Simulation summary

| Compound | Case | Method | Remark | Harmonic wavenumber [cm-1] |
|---|---|---|---|---|
| hydroxylated α-cristobalite SiO2(101) (single silanols, 4.9 OH/nm²) | band of the bend of OH bonded to Si (mixed with the Si-O stretch of OH bonded to Si; motion of the slab's own bonds; one mode per cell) at the reacting site before the step O-H* + Ru(EtCp)(dmpd) → O-Ru(dmpd)* + EtCpH (dmpd = 2,4-dimethylpentadienyl), computational cell 1.6 nm² in area | r2SCAN+rVV10 | such values missed their lab check in r2SCAN+rVV10 | 983 |